crystal  symmetry  method  result
orthorhombic SnNaRbF6  Pbcn  r²SCAN  mean Bader basin volume (Rb) 26.5 Å³; mean Bader basin volume (Na) 8.0 Å³; mean Bader basin volume (Sn) 9.3 Å³; mean Bader basin volume (F) 16.6 Å³
triclinic C21H16NOP  P-1  r2SCAN+rVV10  mean Bader basin volume (C) 11.2 Å³; mean Bader basin volume (H) 6.5 Å³; mean Bader basin volume (P) 18.5 Å³; mean Bader basin volume (O) 19.1 Å³; mean Bader basin volume (N) 13.7 Å³
monoclinic Ba3Se2O6Br2  C2/c  r²SCAN  mean Bader basin volume (Ba) 25.2 Å³; mean Bader basin volume (Se) 17.5 Å³; mean Bader basin volume (Br) 40.3 Å³; mean Bader basin volume (O) 16.4 Å³
LiRuPdSi  F-43m  r²SCAN  mean Bader basin volume (Li) 2.7 Å³; mean Bader basin volume (Ru) 17.7 Å³; mean Bader basin volume (Pd) 17.1 Å³; mean Bader basin volume (Si) 11.2 Å³
hexagonal Pd5Ti4  P63/mcm  r²SCAN  mean Bader basin volume (Ti) 10.5 Å³; mean Bader basin volume (Pd) 19.6 Å³
monoclinic Ni(H2PO4)2·2H2O  P21/c  r2SCAN+U+rVV10  mean Bader basin volume (Ni) 9.0 Å³; mean Bader basin volume (H) 1.4 Å³; mean Bader basin volume (P) 2.8 Å³; mean Bader basin volume (O) 15.5 Å³
rhombohedral Ag3YTe3  R-3  r2SCAN+rVV10  mean Bader basin volume (Ag) 21.5 Å³; mean Bader basin volume (Y) 16.5 Å³; mean Bader basin volume (Te) 36.2 Å³
Rb2Ag2HgCl6  R-3m  r2SCAN+rVV10  mean Bader basin volume (Rb) 31.9 Å³; mean Bader basin volume (Ag) 23.3 Å³; mean Bader basin volume (Hg) 19.6 Å³; mean Bader basin volume (Cl) 32.7 Å³